In$_{2}$SiGeO$_{7}$ (Imma, No. 74) by r2SCAN0 (remark: doubtful: it includes the strain energy of another functional's geometry) -> energy of mixing ΔE$_{mix}$ (reference states: In$_{2}$Ge$_{2}$O$_{7}$ and In$_{2}$Si$_{2}$O$_{7}$, both in space group Fd$\bar{3}$m) -1.674 meV atom⁻¹
In$_{4}$Si$_{3}$GeO$_{14}$ (R$\bar{3}$m, No. 166) by DFT (PBE) (remark: doubtful: the cell and its end members may not have kept one structure) -> energy of mixing ΔE$_{mix}$ (reference states: In$_{2}$Ge$_{2}$O$_{7}$ and In$_{2}$Si$_{2}$O$_{7}$, both in space group Fd$\bar{3}$m) -2.794 meV atom⁻¹